CoSi2(111) (bare, Si-Co-Si termination), surface Co atom (bonded to H and 7 Si; 0.6 Å below the adsorbate-free surface's top heavy atom) beside reacted HBr (split into Br (on Co and Si) and H (on Co)), surface coverage 0.91 nm⁻²
functional: RPBE ΔSCF on r2SCAN+rVV10 geometries
remark: its lab check passed, but had no case like this; its calibration, in a metal, may not carry over; other products may be lower
core-level Co 2p3/2 binding energy (from the Fermi level, calibrated to one measured line): 778.59 eV

bare Co(0001), surface Co atom (bonded to 9 Co, and to Si of the adsorbate; 0.1 Å above the adsorbate-free surface's top heavy atom; one of 2 alike) beside reacted SiHMe3 (split into C3H9Si (on Co) and H (on Co)), coverage 1.19 per nm²
functional: RPBE ΔSCF on r2SCAN+rVV10 geometries
remark: its lab check passed, but had no case like this; its calibration, in a metal, may not carry over; other products may be lower; about the mean of a spin-split line
core-level Co 2p3/2 binding energy (from the Fermi level, calibrated to one measured line): 778.12 eV